{"compound": "ordered Cd0.5Hg0.5WO4", "space_group": "P2, No. 3", "method": "PBEsol", "volume [Å³ per atom]": 12.8}
{"compound": "PbZrO2Se", "space_group": "P4mm, No. 99", "system": "+1% (100) biaxial strain", "method": "GLLB-SC", "remark": "doubtful", "hole mass (harmonic mean over directions) [m_e]": 0.785}
{"compound": "Mg2GeO2S2", "space_group": "Cm", "method": "LDA", "hole mass (harmonic mean over directions) [m_e]": 0.559}
{"compound": "WMo7Ir5Pt3", "space_group": "Pm, No. 6", "system": "+2% axial strain along [001] at fixed cross-section", "method": "PBEsol", "mean distance to the nearest neighbour [Å]": 2.705, "shortest distance from Mo to its first shell of neighbours [Å]": 2.659, "longest distance from Mo to its first shell of neighbours [Å]": 2.854}
{"compound": "In4P2AsSb", "space_group": "Cm", "method": "PBEsol", "density [g/cm³]": 5.276, "mean distance to the nearest neighbour [Å]": 2.592, "lattice constant a [Å]": 14.30, "lattice constant b [Å]": 4.304, "lattice constant c [Å]": 7.454, "β of the conventional cell [°]": 100.0}
{"compound": "Hf3S4Se2", "space_group": "Cm", "method": "HSE06@PBE", "calculated smallest direct gap [eV]": 1.792}
{"compound": "NaSn2As2", "space_group": "R-3m, No. 166", "method": "r2SCAN", "density of states within about 0.2 eV of the Fermi level [states/eV per atom]": 0.289}
{"compound": "KLaHfTiO6", "space_group": "F-43m, No. 216", "system": "at 9 GPa", "method": "r2SCAN", "volume [Å³ per atom]": 12.2}
{"compound": "Zr2PtNiGe2", "space_group": "P-4m2, No. 115", "method": "PBE", "mean electron effective mass [electron masses]": 0.75}
{"compound": "Na2TaNbO6", "space_group": "R3", "system": "+1.5% shear strain between [1-100] and [0001]", "method": "MACE-MPA-0+D3(BJ) (machine-learned potential)", "energy relative to the unstrained cell [meV/atom]": 0.271, "shear stress [GPa]": 0.441}
{"compound": "CdZn2S3", "space_group": "P3m1, No. 156", "method": "HSE06+D3(BJ)", "calculated smallest direct gap [eV]": 2.546}
{"compound": "ZnSiO3", "space_group": "Ibam", "system": "+2% biaxial strain in the (100) plane, other dimensions held", "method": "PBEsol", "mean electron effective mass [electron masses]": 0.44}